Computed values

Q: What does r²SCAN+rVV10 give for monoclinic ordered Zr₀.₅Ti₀.₅S₃ (No. 6)?
A: The ΔEf is -1.3 eV atom⁻¹.

Task: estimate the r²SCAN+U result for orthorhombic Ti₂RuO₆ (No. 31).
Answer: ΔEf -2.6 eV atom⁻¹

Task: estimate the r²SCAN result for monoclinic ordered Ba₀.₆Ca₀.₄O (No. 8).
Answer: ΔEf -2.9 eV atom⁻¹

Q: What does r²SCAN+rVV10 give for triclinic SmBiMoO₅ (No. 2)?
A: The ΔEf is -2.5 eV atom⁻¹.

Q: What does r²SCAN give for rhombohedral Sc₄ZrN₂ (No. 160)?
A: The ΔEf is -1.2 eV atom⁻¹.

Task: estimate the r²SCAN result for Y7B (C2/m).
Answer: ΔEf -0.1 eV atom⁻¹

Q: What does r²SCAN give for Tl3Ba3HfIrTa4O18 (P-3m1)?
A: The ΔEf is -2.7 eV atom⁻¹.

Q: What does r²SCAN give for monoclinic Be₂GaAl₅Si₂N₁₀ (No. 4)?
A: The ΔEf is -1.4 eV atom⁻¹.

Q: What does r²SCAN+rVV10 give for Ni3GaAs3 (P-1)?
A: The ΔEf is -0.3 eV atom⁻¹.

In experiments on Bi2O3 (monoclinic, P21/c), the formation enthalpy is -574 kJ/mol (298 K).
Task: estimate the r²SCAN result for Bi2O3 (C2/c).
Answer: ΔEf -1.2 eV atom⁻¹

Q: What does r²SCAN give for trigonal ordered Sn₀.₇₅Si₀.₂₅ (No. 147)?
A: The ΔEf is 0.1 eV atom⁻¹.

Task: estimate the GGA-PBEsol result for cubic GaV₄S₈.
Answer: ΔEf -1.0 eV atom⁻¹